Compound & Symmetry & System & Method & Remark & Result \\
\hline
PbCdTe2 & R-3m & (11-20) surface, 8.8 Å film & optB86b-vdW & doubtful: it includes the strain energy of another functional's geometry & surface energy per unit area 0.39 J m-2 \\
Ge2NPO & Cc & (010) surface, 9.3 Å film & DFT (PBEsol) & - & VBM depth below vacuum 5.72 eV \\
RuAl2 & P-3m1 & - & DFT (PBEsol) & - & electronic density of states near the Fermi level (within about 0.2 eV) 0.600 states/eV per atom \\
CdZnSe2 & P3m1 & Bi substituting for Se (next to 3 Cd and 1 Zn), 1 in 16 & r2SCAN meta-GGA & - & lattice parameter a 4.157 angstrom; lattice constant c 13.98 angstrom; average distance from the impurity site to the 4 nearest atoms 2.748 angstrom; ΔV_atom/V_atom 1.626 % \\